Task: estimate the hybrid DFT (HSE06) result for Mn₆Fe₃Co₂Ni in Cm, No. 8 (33% unlike-species pairs, Cm ordering).
Answer: calculated VBM–CBM gap 0.00 eV

Q: What does DFT (PBEsol) give for Zn₂SSe in Cm, No. 8?
A: The E_f is -0.73 eV atom⁻¹.

Q: What does DFT (PBEsol) give for Ti2CrMo in P4/mmm (on the lattice of V2CrMo)?
A: The density of electronic states g(E) within roughly 0.2 eV on either side of the Fermi level is 1.447 states/eV per atom, the ⟨vF⟩ is 3.900 10⁵ m/s, the spin polarisation of the electronic states near the Fermi level is -13.23 % and the largest single-site spin moment (m_max) is 0.814 Bohr magnetons.

Task: estimate the SevenNet-0 (machine-learned potential) result for La₂Pd₄Ga₃Si in P4̄m2, No. 115.
Answer: elastic stiffness constant C44 19.21 GPa, Voigt-Reuss-Hill Poisson ratio ν_VRH 0.426, vL (polycrystal) 3.871 km/s, aggregate shear-wave velocity VS 1.387 km/s and θD from elastic constants 173.7 K

Task: estimate the MS-B86bl result for Sn3Ge2Si7 in Cm (+2.4% uniaxial strain along [001]).
Answer: density of electronic states g(E) within roughly 0.4 eV on either side of the Fermi level 0.105 states/eV per atom

Q: What does OFR2 give for PdAuCu₃ in C2/c, No. 15 (remark: doubtful: it includes the strain energy of another functional's geometry)?
A: The E_f is -0.09 eV atom⁻¹.

Q: What does hybrid DFT (HSE06) give for MnSe₂ in P3̄m1, No. 164 (moments aligned in the same direction)?
A: The calculated VBM–CBM gap is 0.00 eV.

Task: estimate the DFT (PBEsol) result for YSc₄Ir₅ in P4/mmm, No. 123 ((001) plane strained biaxially by +2.4%) (remark: doubtful: the k-mesh, or the interpolation on it, may be too coarse).
Answer: strain energy per atom 15.49 meV atom⁻¹ and ⟨σ∥⟩ (tension positive) 4.681 GPa

Q: What does SevenNet-0 (machine-learned potential) give for cubic perovskite SrHfO₃ (Pmmm prior to relaxation)?
A: The ΔE relative to Pm3̄m is 0.00 meV atom⁻¹.

Q: What does DFT (r2SCAN) give for K₃RbHgP₂ in R3m, No. 160?
A: The calculated lowest direct bandgap is 1.292 eV.

Q: What does PET-OMat-S+D3(BJ) (machine-learned potential) give for MgZn₇Te₈ in I4̄2m, No. 121?
A: The cell volume per atom is 28.8 Å^3/atom.

Q: What does SevenNet-l3i5 (machine-learned potential) give for SrPd₂GaP in I4mm, No. 107?
A: The K0 is 81 GPa.

Task: estimate the DFT (PBEsol) result for W₄Ni₃ in P6/mmm, No. 191.
Answer: K0 299 GPa

Q: What does DFT (r2SCAN) give for Ag2AlGaSe4 in I-4 (-0.8% biaxial strain in the (001) plane)?
A: The cell length a is 5.957 angstrom, the unit cell dimension c is 11.09 angstrom, the density ρ is 5.302 g cm⁻³, the average nearest-neighbor distance ⟨dNN⟩ is 2.461 angstrom, the shortest Ga–neighbor distance in the first coordination shell is 2.419 angstrom and the distance from gallium to the furthest atom in its first coordination sphere is 2.419 angstrom.

Q: What does rVV10 give for HfReSe3Te in P3m1?
A: The cell volume per atom is 25.0 Å^3/atom.

Task: estimate the hybrid DFT (HSE06) result for TiMo₁₅ in Pm3̄m, No. 221.
Answer: calculated VBM–CBM gap 0.00 eV

Task: estimate the HSE12 result for Sr2Ni3Ag4 in Fmmm.
Answer: calculated VBM–CBM gap 0.00 eV

Q: What does DFT (r2SCAN) give for MnFeAu₄Pd₃ in P1̄, No. 2 (67% unlike-species pairs, P1̄ ordering)?
A: The net spin moment is 0.91 μ_B/atom.

Experimentally, MoSe2 (phase not stated) has a hole mass of 0.75 m_e (monolayer, spin-resolved, heavier of two spin-split valence bands).
Task: estimate the DFT-LDA result for MoSe₂ in P6̄m2, No. 187.
Answer: harmonic average of the effective mass of holes over crystal directions 1.301 mₑ and median optical transition energy 3.698 eV

Task: estimate the DFT (r2SCAN) result for Fe₈Cd in I4/mmm, No. 139.
Answer: density of electronic states g(E) within roughly 0.2 eV on either side of the Fermi level 0.721 states/eV per atom, spin polarisation of the electronic states near the Fermi level -59.67 % and largest single-site spin moment (m_max) 2.804 Bohr magnetons

Q: What does DFT (PBEsol) give for AgHg2InS4 in Cm?
A: The cell volume per atom is 24.7 Å^3/atom.

Task: estimate the MS-PBEl result for MnFePtCo in Imm2, No. 44.
Answer: net spin moment 0.00 μ_B/atom

Q: What does DFT (PBEsol) give for Bi₂TeO₆ in Cmce, No. 64 (uniaxial strain ε = +2% along [010])?
A: The calculated VBM–CBM gap is 1.38 eV.

Task: estimate the PBEsol+DMFT result for LaCuO₃ in R3̄c, No. 167 ((0001) plane strained biaxially by -0.5%).
Answer: maximum long-time d-shell magnetic moment in the paramagnetic phase 0.103 Bohr magnetons, max. d-shell μ_inst 0.941 Bohr magnetons and mass enhancement factor 1.319

Q: What does GLLB-SC give for CsLiTeBr₄Cl₂ in C2, No. 5 (under 4 GPa pressure)?
A: The calculated lowest direct bandgap is 3.826 eV.

Q: What does vdW-DF-cx give for AgAl₃In₂Se₈ in P4̄, No. 81?
A: The harmonic average of the effective mass of holes over crystal directions is 0.983 mₑ.

Task: estimate the DFT (r2SCAN) result for Sr₂HgSn in Pm3̄m, No. 221 (remark: doubtful).
Answer: energy per atom referenced to the Fm3̄m atomic arrangement 79.06 meV atom⁻¹

Q: What does PET-OMat-S (machine-learned potential) give for CaRhCoP2 in I-4m2 (-0.75% biaxial strain in the (100) plane)?
A: The strain energy per atom is 1.215 meV atom⁻¹ and the ⟨σ∥⟩ (tension positive) is -1.768 GPa.

Task: estimate the DFT (PBEsol) result for CoFeBi₂O₈ in Cmmm, No. 65 (remark: doubtful: two programs disagree under PBEsol).
Answer: k at 589 nm 2.293

Task: estimate the optPBE-vdW result for Sb₂AsS₂ in C2/m, No. 12 ((100) in-plane biaxial strain of +4.5%, no out-of-plane cell relaxation).
Answer: calculated VBM–CBM gap 0.52 eV

Q: What does PET-OMat-S (machine-learned potential) give for Co₃P₂O₈ in Cmce, No. 64?
A: The polycrystalline shear modulus in the Voigt-Reuss-Hill approximation is 59.13 GPa, the E_Hill is 154.6 GPa, the Voigt-Reuss-Hill Poisson ratio ν_VRH is 0.308, the vL (polycrystal) is 6.833 km/s, the aggregate shear-wave velocity VS is 3.602 km/s and the θD from elastic constants is 551.4 K.

Q: What does MACE-MPA-0 (machine-learned potential) give for MnCoSi in P6̄2m, No. 189 (remark: without LO-TO splitting)?
A: The highest-frequency Γ mode without LO–TO splitting is 407 cm⁻¹.